Simulation summary

Cs2Li3AgCl4I2 in P1
functional: r²SCAN+D3(BJ)-ATM+SOC
remark: doubtful: it includes the strain energy of another functional's geometry
CsLi2Cl2I–CsAg2Cl2I mixing energy (P21/m endmembers as reference): 5.926 meV/atom

rhombohedral niobium manganese silicide Nb2Mn3Si in R-3m
functional: MACE-MPA-0 (machine-learned potential)
remark: without LO-TO splitting
ω_max(Γ): 321 cm^-1

monoclinic zinc zirconium titanium nitride Zn2ZrTiN4 in P2/m
functional: PET-MAD-S 1.6 (machine-learned potential)
volume: 10.6 Å³/atom

Al2PSbO8 in Cmmm
functional: GGA-PBEsol
harmonic mean of the directional hole effective masses: 1.405 mₑ
Hill shear modulus: 148.6 GPa
modulus of elasticity (Hill average): 367.3 GPa
Poisson's ratio νH in the Hill approximation: 0.236
longitudinal acoustic velocity (polycrystalline average): 9.211 km s⁻¹

trigonal Cd4Hg2STe5 in P3m1, ε_biax = +1% in the (0001) plane
functional: Stillinger-Weber (force field)
elastic strain energy: 1.694 meV/atom
mean in-plane stress (negative in compression): 0.833 GPa

cubic potassium strontium iridium hydride KSrIrH6 in F-43m
functional: r²SCAN
mass per unit volume: 4.655 g/cm^3
mean NN distance: 1.914 Å
a: 7.740 Å
mean K-site bond distance (CN = 12): 2.749 Å

tetragonal Mg-Ni-Pt-Pd compound Mg6NiPtPd4 in I4/mmm, +1.6% strain applied along the [001] axis
functional: DFT-LDA
density of states within about 0.4 eV of the Fermi energy: 0.302 states/eV per atom

tetragonal Cs2TaOBr5 in I4mm
functional: HSE
calculated band gap Eg: 3.08 eV

tetragonal lanthanum gold cadmium germanide LaAuCdGe2 in I-4m2
functional: r²SCAN+D3(BJ)-ATM
volume: 21.5 Å³/atom

Sn2Bi2STe4 in R3m
functional: DFT-LDA
remark: doubtful: the gap is so narrow that the bands may be inverted
me*: 0.19 mₑ

hexagonal Ti-Pt-Pd-Ga compound Ti2PtPdGa2 in P-6m2, under an applied pressure of 8 GPa
functional: GGA-PBEsol
lowest optical phonon frequency at Γ (imaginary shown as negative): 73.54 cm^-1

triclinic MgHgSn2As3P in P1
functional: MACE-MPA-0 (machine-learned potential)
bulk modulus K: 50 GPa

monoclinic beryllium mercury zinc selenide Be2HgZnSe4 in Cm, applied [100]–[010] shear of +3.6%
functional: GGA-PBEsol
remark: doubtful
static εr: 11.9

cubic cobalt manganese chromium selenide CoMnCr4Se8 in F-43m
functional: GGA-PBEsol
remark: not the ground state
volume: 19.6 Å³/atom

cubic Ta-Nb-Ru compound TaNb2Ru in F-43m
functional: r²SCAN
ΔEf: -0.26 eV atom⁻¹

Ni3TeO6-type ScSbMn2O6
functional: r²SCAN
remark: not the ground state
volume: 11.6 Å³/atom